First-principles data

compound & case & functional & remark & ¹⁷O C_Q [MHz] \\
\hline
InGaZnO$_{4}$ with an amorphous structure & O atom (bonded to 2 Ga and 1 Zn; 3.40 Å from the defect) at an O vacancy holding one H (charge -1; as H on metal; the missing O was bonded to 2 In, 1 Ga and 1 Zn; nearest metals Zn at 1.6 Å, Ga at 2.2 Å, In at 2.4 Å, Ga at 3.1 Å and In at 3.3 Å) & LAK on r²SCAN geometries & such values missed their lab check; a learned potential made the glass; metals trap two of the electrons, and in HSE06 such forms are almost never as stable as charge +1 & 3.63 \\